HfZrS3Se (space group Pm), sheet, 1 layer
functional: PBE+D3(BJ)
computed direct band gap: 0.829 eV

α-LiAlO2 (space group R-3m)
functional: HSE06@PBE
computed direct band gap: 8.423 eV